Simulation summary

1. c-diindium trioxide, technetium atom occupying an indium lattice site (Tc$_\text{In}$), charge +3, spin 1/2, on the In site with 6 O at a mean 2.19 Å, about C2 symmetry, nucleus: Tc with 6 O at 1.78 to 2.18 Å, part of the defect and with the most spin: PBEsol on HSE06 geometries (remark: not checked against measurements) quadrupole coupling constant C$_{Q}$ of ⁹⁹Tc -14.2 MHz